DFT results

| formula | symmetry | functional | magnitude of the valence-band spin splitting [meV] | VB spin-splitting coefficient α [eV Å] | spin splitting of the conduction band [meV] | conduction-band spin-splitting constant α [eV Å] |
|---|---|---|---|---|---|---|
| monoclinic Ag6TeS2 | C2/c, #15 | r2SCAN with spin–orbit coupling | 0.00 | 0.00 | 0.00 | 0.00 |
| Rb2CdCr2O8·2H2O | P-1 | r2SCAN with spin–orbit coupling | 0.00 | 0.00 | 0.00 | 0.00 |